- ZnAl2GeN4 in Pmn21: an optimally tuned hybrid (PBE-based) tuned share of exact exchange at short range 25.2 %, spread of the Wannier function that it's tuned on 1.66 Å²
- triclinic Bi₇O₁₈Ta₃ in P1: an optimally tuned hybrid (PBE-based) tuned share of exact exchange at short range 17.2 %, spread of the Wannier function that it's tuned on 1.76 Å²
- tetragonal HgMgS₄Zn₂ in I-42m: an optimally tuned hybrid (PBE-based) tuned share of exact exchange at short range 29.5 %, spread of the Wannier function that it's tuned on 3.45 Å²
- Zr3GeO8 in I-42m: an optimally tuned hybrid (PBE-based) tuned share of exact exchange at short range 24.3 %, spread of the Wannier function that it's tuned on 1.18 Å²
- trigonal BaMg₂Sb₂ in P-3m1: an optimally tuned hybrid (PBE-based) tuned share of exact exchange at short range 31.4 %, spread of the Wannier function that it's tuned on 4.25 Å²